Calculated properties

We ran r2SCAN+rVV10 on a gain peak (mostly the bend of NH bonded to two Si) in the infrared difference spectrum (after less before, reacting groups only, field normal to the surface, 20 cm-1 line width) of the step N-H* + SiMe3(NMe2) → N-SiMe2(NMe2)* + CH4 on β-Si3N4(0001) with 6.0 NH2 and 6.0 NH per nm² (1.5 nm² cell) (remark: not checked against measurements; the product may have lower forms) and found that its IR intensity gained per cell (single-line equivalent at equal height) is 90 km/mol.
We ran r2SCAN+rVV10 on a gain peak (mostly the N-C stretch of CH2 bonded to C and N) in the infrared difference spectrum (after less before, reacting groups only, field normal to the surface, 20 cm-1 line width) of the step Ge-H* + Hf(NEtMe)4 → Ge-Hf(NEtMe)3* + HNEtMe on Ge(100)-(2×1) with the dangling bond of each dimer atom saturated by H (computational cell 1.3 nm² in area) (remark: not checked against measurements; this method's intensities are noisy on Si and Ge, and weak ones by twofold or more; the product may have lower forms) and found that its IR intensity gained per cell (single-line equivalent at equal height) is 13 km/mol.
We ran r2SCAN+rVV10 on a gain peak (mostly the rock of CH3 bonded to N; the lower in wavenumber of 2 such) in the infrared difference spectrum (after less before, reacting groups only, field normal to the surface, 20 cm-1 line width) of the step O-H* + SiMe3(NMe2) → O-SiMe2(NMe2)* + CH4 on OH-terminated amorphous SiO2 (4.1 OH nm⁻²) (computational cell 1.5 nm² in area) (remark: not checked against measurements; one small patch, and a learned potential made the glass; noisy force constants; the product may have lower forms) and found that its IR intensity gained per cell (single-line equivalent at equal height) is 31 km/mol.
We ran r2SCAN+rVV10 on a gain peak (mostly the P-H stretch of PH2 bonded to Si) in the infrared difference spectrum (after less before, reacting groups only, field normal to the surface, 20 cm-1 line width) of the step PH3(g) → PH2* + H* (at the two atoms of one dimer (bare Si and bare Ge)) on clean 2×1-reconstructed Si(001) surface (computational cell 2.4 nm² in area) (remark: not checked against measurements; this method's intensities are noisy on Si and Ge, and weak ones by twofold or more; the product may have lower forms) and found that its IR intensity gained per cell (single-line equivalent at equal height) is 3.1 km/mol.
We ran r2SCAN+rVV10 on a gain peak (mostly the symmetric Si-H stretch of SiH3 bonded to Si) in the infrared difference spectrum (after less before, reacting groups only, field normal to the surface, 20 cm-1 line width) of the step Si2H6(g) → SiH3* + SiH3* (at the two atoms of one dimer (bare Si and bare Si)) on (001)-oriented Si0.25Ge0.75 (2×1 surface, H-capped apart from the active site) (computational cell 2.5 nm² in area) (remark: not checked against measurements; this method's intensities are noisy on Si and Ge, and weak ones by twofold or more; the product may have lower forms) and found that its IR intensity gained per cell (single-line equivalent at equal height) is 42 km/mol.
We ran r2SCAN+rVV10 on a gain peak (mostly the O-C stretch of CH3 bonded to O; the lower in wavenumber of 2 such) in the infrared difference spectrum (after less before, reacting groups only, field normal to the surface, 20 cm-1 line width) of the step O-H* + Hf(OMe)4 → O-Hf(OMe)3* + MeOH on α-Al2O3(0001) (hydroxylated, bridging OH: 15.3 nm⁻²) (computational cell 1.4 nm² in area) (remark: not checked against measurements; the product may have lower forms) and found that its IR intensity gained per cell (single-line equivalent at equal height) is 69 km/mol.
When a gain peak (mostly the Si-H stretch of SiH bonded to Ge and two Si) in the infrared difference spectrum (after less before, reacting groups only, field normal to the surface, 20 cm-1 line width) of the step GeH4(g) → GeH3* + H* (at the two atoms of one dimer (bare Si and bare Si)) on clean Si0.75Ge0.25(001)-2×1 (2.4 nm² cell) is calculated with r2SCAN+rVV10 (remark: not checked against measurements; this method's intensities are noisy on Si and Ge, and weak ones by twofold or more; the product may have lower forms), the IR intensity gained per cell (single-line equivalent at equal height) is 16 km/mol.
We ran r2SCAN+rVV10 on a gain peak (mostly the antisymmetric deformation of CH3 bonded to Si; the higher in wavenumber of 2 such) in the infrared difference spectrum (after less before, reacting groups only, field normal to the surface, 20 cm-1 line width) of the step O-H* + SiMe3Cl → O-SiMe3* + HCl on hydroxylated monoclinic HfO2(-111), with 2.3 terminal OH and 2.3 bridging OH per nm² (1.3 nm² cell) (remark: not checked against measurements; the product may have lower forms) and found that its IR intensity gained per cell (single-line equivalent at equal height) is 2.3 km/mol.
We ran r2SCAN+rVV10 on a gain peak (mostly the antisymmetric deformation of CH3 bonded to Si) in the infrared difference spectrum (after less before, reacting groups only, field normal to the surface, 20 cm-1 line width) of the step Si-H* + SiMe3(NMe2) → Si-SiMe3* + HNMe2 on Si0.5Ge0.5(100)-(2×1):H (one H bonded to each dimer atom) (computational cell 1.2 nm² in area) (remark: not checked against measurements; this method's intensities are noisy on Si and Ge, and weak ones by twofold or more; one random arrangement of the alloy; the product may have lower forms) and found that its IR intensity gained per cell (single-line equivalent at equal height) is 8.9 km/mol.
We ran r2SCAN+rVV10 on a gain peak (mostly the symmetric N-H stretch of NH2 bonded to two Mo) in the infrared difference spectrum (after less before, reacting groups only, field normal to the surface, 20 cm-1 line width) of the step NH3 → NH2* + H* (NH3 dissociates at a bond to H) on clean Mo(110) (computational cell 1.1 nm² in area) (remark: not checked against measurements; the product may have lower forms) and found that its IR intensity gained per cell (single-line equivalent at equal height) is 5.2 km/mol.
We ran r2SCAN+rVV10 on a gain peak (mostly the umbrella of CH3 bonded to Si; the lower in wavenumber of 2 such) in the infrared difference spectrum (after less before, reacting groups only, field normal to the surface, 20 cm-1 line width) of the step O-H* + SiMe3(NMe2) → O-SiMe3* + HNMe2 on hydroxylated bixbyite In2O3(111), with 3.4 bridging OH per nm² (1.8 nm² cell) (remark: not checked against measurements; noisy force constants; the product may have lower forms) and found that its IR intensity gained per cell (single-line equivalent at equal height) is 8.4 km/mol.
We ran r2SCAN+rVV10 on a gain peak (mostly the umbrella of CH3 bonded to Si) in the infrared difference spectrum (after less before, reacting groups only, field normal to the surface, 20 cm-1 line width) of the step O-H* + SiMe3(NMe2) → O-SiMe3* + HNMe2 on hydroxylated (0001) face of wurtzite-phase ZnO with bridging OH at an areal density of 5.6 nm⁻² (computational cell 1.1 nm² in area) (remark: not checked against measurements; the slab has an unscreened polarization field; the product may have lower forms) and found that its IR intensity gained per cell (single-line equivalent at equal height) is 17 km/mol.